{"compound": "H1 S1 Se1 V1", "space_group": "No. 6", "method": "optB88-vdW", "formation energy referenced to the R3m phases of VSe2H and VS2H [meV/atom]": 0.867}